DFT results

When the reaction Si(NCO)4 → Si(NCO)3* + NCO* on clean ruthenium (0001) surface (in-plane cell area 1.01 nm², pressure of the gas 10 Pa) is calculated with transition-state theory on r²SCAN+rVV10 (remark: this method missed its lab check on sticking probabilities; a lower path may exist), the activation energy of the reaction from the adsorbed state, from the local Arrhenius slope at 250 °C is 0.95 eV, the log10(A / s⁻¹) for the reaction from the adsorbed state at 250 °C is 13.1, the log10 of the surface reaction rate constant relative to the adsorbed state, k in s⁻¹, T = 250 °C is 4.0, the log10(k_rev/s⁻¹) at 250 °C is 5.6 and the log₁₀ of the forward reaction rate per surface site (s⁻¹) at 250 °C, back reaction ignored is 3.8.
When the reaction O-H* + MoCl5 → O-MoCl4* + HCl at a full inhibitor layer of (dimethylamino)trimethylsilane (bound by SiMe3(NMe2) + H* → SiC3H9* + C2H7N; 3.1 per nm²), less one molecule per cell, on hydroxylated monoclinic HfO2(-111), with 2.3 terminal OH and 2.3 bridging OH per nm² (1.31 nm² cell, gas at 10 Pa) is calculated with transition-state theory on r²SCAN+rVV10 (remark: not checked against measurements; from a constrained structure, not a true saddle; the reference layer relaxed to a lower form; with estimated vibrations), the log10 of the net rate per site in s⁻¹ at 250 °C, ignoring competing reactions is 4.1, the log10 of the net rate per site in s⁻¹ at 400 °C, ignoring competing reactions is 3.9 and the log10 of the net rate per site in s⁻¹ at 550 °C, ignoring competing reactions is 3.6.